orthorhombic Mn3FeB2 (102) surface [Fmm2]; r2SCAN meta-GGA; surface energy γ: 2.56 J/m²
triclinic Cu2HfO5 [P1]; r2SCAN meta-GGA; average volume per atom: 10.9 Å³ per atom